Simulation summary

Calculations on a single Mg dopant replacing a host atom 2.2 Å under the Ti(0001) surface with BEEF-vdW on rescaled rev-vdW-DF2 geometries (remark: the same calculation in rev-vdW-DF2 missed its lab check on pure metals; magnetic, but relaxed without spin; reference state: magnetic, but relaxed without spin) yield a segregation energy (from the like site 4.5 Å deep, negative if this site is favored) of 0.27 eV.